{"formula": "orthorhombic TaRhP", "sg": "#62", "case": "antimony substituting for phosphorus (SbP), 1/8 substitution", "xc": "DFT (PBEsol)", "energy of substitution [eV]": 2.50}